ordered BeZn0.5Cd0.5Se2 [#7]
functional: B3LYP
remark: doubtful: it includes the strain energy of another functional's geometry
energy of mixing from BeZnSe2 and BeCdSe2 in the Pna21 structure: 6.333 meV/atom